First-principles data

When TeS2 (R-3m, #166) is calculated with r2SCAN-L, the computed minimum direct band gap is 0.716 eV.
We ran DFT (PBEsol) on ZnAu (R-3m, #166) (1 + 1 superlattice) and found that its bulk resistivity × MFP, c direction is 8.047 10⁻¹⁶ Ω m².
We ran DFT-LDA on Na2LiWO3F3 (R3, #146) and found that its orientationally averaged electronic relative permittivity εr,∞ is 2.599, its directionally averaged long-wavelength refractive index is 1.612 and its Δn (ne − no) is -0.111.
When geikielite (MgTiO3) (R-3) (-4.5% uniaxial strain along [0001]) is calculated with rigid-ion Morse (force field), the strain energy is 16.55 meV atom⁻¹ and the stress along the uniaxial loading direction (positive for tension) is -11.13 GPa.
We ran r2SCAN meta-GGA on Cd4ZnS2Te3 (R3m) and found that its lattice parameter along the a axis is 4.377 Å, its c-axis lattice parameter is 53.79 Å, its calculated density is 5.369 g/cm^3 and its mean nearest-neighbour distance is 2.630 Å.
We ran HSE03 on Ti5NbCN5 (P3m1, #156) and found that its computed band gap Eg is 0.00 eV.
We ran HSE06 hybrid DFT on AuZnGe (F-43m) and found that its single-crystal elastic constant C44 is 24.66 GPa, its polycrystalline Poisson's ratio ν (Hill average) is 0.413, its longitudinal wave speed cL in a polycrystal is 3.418 km/s, its shear sound speed (polycrystalline) is 1.313 km/s and its θD from elastic constants is 166.4 K.
When TiSn3C4 (R3m, #160) is calculated with r2SCAN meta-GGA, the calculated density is 6.116 g/cm^3, the mean nearest-neighbour distance is 2.127 Å, the lattice parameter along the a axis is 3.527 Å, the c-axis lattice parameter is 34.19 Å and the ⟨d⟩ from the Sn site to its 4 NNs is 2.175 Å.